Simulation summary

According to HISS, a stack of pseudomorphic Ge on Si0.25Ge0.75(001) (at interface 1) (remark: not checked against measurements) has a conduction band offset (CBM of Si0.25Ge0.75 less that of Ge) of -0.05 eV.
According to r2SCAN meta-GGA, a stack of pseudomorphic Si0.75Ge0.25 on Si(001) (at interface 1) (remark: not checked against measurements) has a conduction band offset (CBM of Si less that of Si0.75Ge0.25) of -0.05 eV.
According to TASK, pseudomorphic In₀.₅Ga₀.₅As/InP(001) heterostructure (at interface 1) (remark: the alloy is an ordered stand-in; not checked against measurements) has a conduction band offset (CBM of InP less that of In0.5Ga0.5As) of 0.49 eV.
According to rev-vdW-DF2 with spin-orbit coupling, a single MoS₂ sheet on a polar monolayer Al₂Se₃ substrate of the α-In₂Se₃ structure type (commensurate 2×2/√3×√3 heterobilayer, twist angle 30°, strain applied to the polar layer, whose dipole points at MoS₂ on its 4-fold coordinated face) (remark: not checked against measurements) has a conduction-band offset (CBO) of MoS₂ with respect to the polar layer of -1.384 eV and an E_CBM(MoS₂) − E_vac(below the polar layer) of -6.065 eV.
At the HISS level, a stack of pseudomorphic Si0.5Ge0.5 on Si(001) (interface 1) (remark: not checked against measurements) shows a conduction band offset (CBM of Si less that of Si0.5Ge0.5) of -0.12 eV.
At the r2SCAN meta-GGA level, pseudomorphic In₀.₅Ga₀.₅P/GaAs(001) heterostructure (at interface 2) (remark: the alloy is an ordered stand-in; not checked against measurements) shows a conduction band offset (CBM of In0.5Ga0.5P less that of GaAs) of 0.20 eV.
According to rev-vdW-DF2 with spin-orbit coupling, a GaSe-type AlTe monolayer on a polar α-In₂Se₃ monolayer (1×1 on 1×1 cells, the polar layer strained to fit, the polar layer's dipole towards GaSe-type AlTe, which lies on its fourfold side) (remark: not checked against measurements) has a conduction band offset (GaSe-type AlTe's edge minus the polar layer's) of 0.595 eV and a conduction band edge of GaSe-type AlTe relative to the vacuum below the polar layer of -4.988 eV.
At the rev-vdW-DF2 level, a single SnS₂ sheet on a polar monolayer Ga₂Se₃ substrate of the α-In₂Se₃ structure type (commensurate 1×1/1×1 heterobilayer, strain applied to the polar layer, whose dipole points at SnS₂ on its 4-fold coordinated face) (remark: not checked against measurements; rough, as the gap is nearly or fully closed) shows a conduction-band offset (CBO) of SnS₂ with respect to the polar layer of -0.974 eV and an E_CBM(SnS₂) − E_vac(below the polar layer) of -5.900 eV.